Computed values

compound  space group  case  functional  remark  result
wurtzite GaN  P6_3mc, hexagonal  lithium–phosphorus complex (Li_Ga–P_N), charge +1, spin 1/2, about C1 symmetry, nucleus: Ga with 3 N at 1.92 to 1.95 Å and 1 P at 2.33 Å, 2.33 Å from the atom with the most spin, mean of 2 alike  HSE06  this charge is never the stable one  ⁶⁹Ga quadrupolar coupling constant C_Q 25.1 MHz; EFG asymmetry (V_xx − V_yy)/V_zz 0.33; Voronoi spin population of the atom 0.031 electrons; spin-up minus spin-down s occupation in the atom's PAW sphere 0.001 electrons; local p-channel spin population (PAW-sphere projection) 0.013 electrons; d contribution to the site's PAW-sphere spin magnetisation 0.007 electrons
ordered Hf0.5Zr0.5O2  P2_1, monoclinic  chromium interstitial, chemically ordered alloy  r2SCAN with HSE06 band edges  a lower state may be missing; less sure for a partly filled d or f shell; an unsure finite-size correction; the host's gap may be too narrow  (5+/4+) charge transition level above the VBM 0.73 eV; (5+/4+) charge transition level below the CBM 4.98 eV; (4+/3+) charge transition level above the VBM 1.10 eV; (4+/3+) charge transition level below the CBM 4.61 eV
cubic zinc-blende GaN with 16.7% of the cations substituted by Mg and 16.7% by Ge  -  stress-free, Ga32Mg8Ge8N48 SQS supercell, one configuration  r2SCAN+rVV10  -  cell volume per cation 22.92 Å3
3C-SiC (F-43m) containing 1.5×10²¹ cm⁻³ of substitutional Ti_C (3.12% of the C sublattice)  -  r2SCAN cell size and shape kept as before doping, periodically spaced neutral dopants, local point group 3m  r²SCAN  not checked against measurements  mean bond distance between the titanium atom and its first neighbours 2.336 angstrom; shortest Ti nearest-neighbor distance 2.254 angstrom; max. Ti NN distance 2.736 angstrom; displacement of the Ti atom from its ideal lattice site 1.12 angstrom; average nearest-neighbor distance of the replaced atom in the undoped crystal 1.887 angstrom; mean stress-free linear lattice strain 0.652 %
monoclinic ZrO2  -  germanium–niobium complex (Ge_Zr–Nb_Zr), charge -2, spin 1/2, about C1 symmetry, nucleus: Zr with 7 O at 2.05 to 2.28 Å, 3.42 Å from the atom with the most spin  DD-PBE0 on HSE06 geometries  -  Voronoi spin population of the atom 0.008 electrons
Pca21 ZrO2 with N replacing 1.56% of the anions and H replacing 1.56% of the anions  -  σ = 0, Zr32O62NH simulation cell, monodomain, direction 1 = longest axis, direction 3 = +P defined from the fluorite structure  r2SCAN+rVV10  not checked against measurements  second-order elastic constant C44 85 GPa; second-order elastic constant C55 89 GPa; second-order elastic constant C66 123 GPa
bare AlN(10-10)  -  C atom (bonded to 3 H and C; one of 2 alike) of intact adsorbed Ru(EtCp)2, coverage 0.59 per nm²  r2SCAN+rVV10  partly dissociated, with a bond stretched by over 18%  C–H bond length 1.09 angstrom; d(C–C) 1.52 angstrom; z coordinate relative to the highest non-hydrogen atom of the slab without adsorbate 6.2 angstrom
cyclo[CCHCHCHCH] adsorbed on Ni-terminated δ-Ni2Si(100) (axes b < a < c) precovered with 15.3 Si per nm²  -  in-plane cell area 1.05 nm²  optB88-vdW//rev-vdW-DF2  the same calculation in rev-vdW-DF2 missed its lab check on clean surfaces  E_form using CH4 gas and H2 gas as references 5.57 eV; adsorption energy difference from the bare surface (positive if weaker) 0.06 eV